First-principles data

1. reduced-density amorphous InGaZnO4 (ρ = 5.24 g cm⁻³), In atom (bonded to 5 O at 2.06 to 2.29 Å), defect-free, quenched sample 3: r2SCAN with semicore states (remark: such values missed their lab check, which had only other elements; a learned potential made the glass) ¹¹⁵In quadrupolar coupling constant C_Q -301 MHz